First-principles data

BAlSb2 (space group P-4m2), +1.2% uniaxial deformation along [110] by GGA-PBE -> elastic strain energy 0.741 meV atom⁻¹, σ (uniaxial, tension positive) 0.880 GPa
V6O13 (space group C2/m), -1.5% biaxial strain in the (001) plane by CHGNet 0.3.0 (machine-learned potential) -> elastic strain energy 4.537 meV atom⁻¹, avg. in-plane stress (+ = tension) -4.025 GPa
InGaPAs (space group Pmm2), +2.4% uniaxial strain along [010] by AM05 -> elastic strain energy 4.172 meV atom⁻¹, σ (uniaxial, tension positive) 2.248 GPa
GeScSbSe4 (space group I-4m2), -1.2% uniaxial deformation along [001] by PET-OMat-S (machine-learned potential) -> elastic strain energy 1.421 meV atom⁻¹, σ (uniaxial, tension positive) -1.515 GPa
MnCuAs (space group Pmm2), under biaxial strain of +0.5% in the (001) plane by SevenNet-l3i5 (machine-learned potential) -> elastic strain energy 0.230 meV atom⁻¹, avg. in-plane stress (+ = tension) 0.498 GPa
ZrV4N5 (space group Immm), +2.4% uniaxial strain along [100] by GGA-PBEsol (remark: doubtful) -> elastic strain energy 6.178 meV atom⁻¹
Y6ScInN8 (space group C2/m), +2.4% uniaxial strain along [001] by DFT-LDA -> elastic strain energy 6.707 meV atom⁻¹, σ (uniaxial, tension positive) 6.725 GPa
Ni6FePt (space group Fm-3m), under biaxial strain of -0.75% in the (001) plane by PET-OMat-S (machine-learned potential) -> elastic strain energy 1.051 meV atom⁻¹, avg. in-plane stress (+ = tension) -1.953 GPa
NbHf5C6 (space group C2/m), under biaxial strain of +1% in the (001) plane by r²SCAN (remark: doubtful) -> elastic strain energy 4.356 meV atom⁻¹
ordered Zn0.5Cd0.5Te (space group P-4m2), under biaxial strain of +2.4% in the (001) plane by DFT-LDA -> elastic strain energy 5.419 meV atom⁻¹, avg. in-plane stress (+ = tension) 1.250 GPa
TaPb2ScO6 (space group Pmm2), +1% uniaxial deformation along [001] by MACE-MPA-0 (machine-learned potential) -> elastic strain energy 0.277 meV atom⁻¹, σ (uniaxial, tension positive) 0.589 GPa
AlGaNP (space group P3m1), -2.4% uniaxial deformation along [11-20] by DFT-LDA -> elastic strain energy 3.745 meV atom⁻¹, σ (uniaxial, tension positive) -3.512 GPa
ordered Ge0.25Si0.75O2 (space group P2/m), under biaxial strain of +1% in the (001) plane by SevenNet-l3i5 (machine-learned potential) -> elastic strain energy 2.606 meV atom⁻¹, avg. in-plane stress (+ = tension) 4.974 GPa
ordered Mg0.5Zn0.5O (space group Cm), -1% uniaxial deformation along [100] by rigid-ion Morse (force field) -> elastic strain energy 0.291 meV atom⁻¹, σ (uniaxial, tension positive) -0.799 GPa
Pb4Sb2S5Te2 (space group R-3m), -0.8% uniaxial strain along [1-100] by vdW-DF-cx -> elastic strain energy 0.348 meV atom⁻¹, σ (uniaxial, tension positive) -0.508 GPa
Mn2STe (space group P21/m), -2.4% uniaxial strain along [001] by SevenNet-0 (machine-learned potential) -> elastic strain energy 2.361 meV atom⁻¹, σ (uniaxial, tension positive) -1.587 GPa
NaLiS2 (space group P63/mmc), +1.5% biaxial strain in the (0001) plane by SevenNet-l3i5+D3(BJ) (machine-learned potential) -> elastic strain energy 1.923 meV atom⁻¹, avg. in-plane stress (+ = tension) 1.093 GPa
Al2Nb3Ti3C4 (space group P3m1), +2% uniaxial deformation along [11-20] by PET-MAD-S 1.6 (machine-learned potential) -> elastic strain energy 4.713 meV atom⁻¹, σ (uniaxial, tension positive) 5.737 GPa
BiSb3Se3Te3 (space group R3m), -2.25% biaxial strain in the (001) plane by rev-vdW-DF2 -> elastic strain energy 7.960 meV atom⁻¹, avg. in-plane stress (+ = tension) -1.839 GPa
CdKSb (space group P4/nmm), -0.75% uniaxial deformation along [110] by r²SCAN+SOC -> elastic strain energy 0.218 meV atom⁻¹, σ (uniaxial, tension positive) -0.294 GPa
ordered Sn0.25Ge0.25Si0.5O2 (space group P2/m), +3% uniaxial deformation along [010] by GGA-PBE -> elastic strain energy 9.534 meV atom⁻¹, σ (uniaxial, tension positive) 10.62 GPa
VSe2, sheet, +1% uniaxial strain along a shortest lattice vector, other dimensions held by GGA-PBEsol (remark: not the ground state) -> elastic strain energy 0.717 meV atom⁻¹, uniaxial stress (tension positive) 0.790 N/m
rock salt AgBr (space group Fm-3m), under biaxial strain of -1% in the (111) plane by PET-MAD-S 1.6+D3(BJ) (machine-learned potential) -> elastic strain energy 0.185 meV atom⁻¹, avg. in-plane stress (+ = tension) -0.175 GPa
ordered TaW0.5Mo0.5C2 (space group Amm2), under biaxial strain of +1.5% in the (010) plane by r²SCAN (remark: doubtful) -> elastic strain energy 11.07 meV atom⁻¹